First-principles data

crystal & symmetry & theory & nearest-neighbour H–C distance [Å] & nearest-neighbour C–O distance [Å] & nearest-neighbour N–C distance [Å] & nearest-neighbour spacing d(C–C) [Å] & nearest-neighbour C–S distance [Å] & nearest-neighbour N–Zn distance [Å] \\
\hline
triclinic C$_{36}$H$_{24}$N$_{6}$O$_{8}$S$_{4}$Zn$_{2}$ & P$\bar{1}$ & r²SCAN+rVV10 & 1.08 & 1.26 & 1.33 & 1.38 & 1.77 & 2.02 \\